* LaMgAg (P-6m2): DFT-r2SCAN R at λ = 450 nm 49 %, R at λ = 550 nm 67 %, R at λ = 633 nm 71 %, R at λ = 650 nm 72 %
* KMgCoH6 (P312): DFT-r2SCAN computed electronic band gap 2.62 eV
* lanthanum rhodium platinum phosphide LaRhPtP (P4/nmm): DFT-r2SCAN interband contribution to ε2 at 0.5 eV 39, interband contribution to ε2 at 0.75 eV 29, interband contribution to ε2 at 1 eV 23, interband contribution to ε2 at 1.25 eV 12, interband contribution to ε2 at 1.5 eV 11, interband contribution to ε2 at 2 eV 12
* RuOF2 (Immm): r²SCAN+rVV10 11 component of the elastic stiffness tensor in Voigt notation 234 GPa, 12 component of the elastic stiffness tensor in Voigt notation 17.8 GPa, 13 component of the elastic stiffness tensor in Voigt notation 25.5 GPa, 22 component of the elastic stiffness tensor in Voigt notation 720 GPa, 23 component of the elastic stiffness tensor in Voigt notation 4.4 GPa, 33 component of the elastic stiffness tensor in Voigt notation 55.5 GPa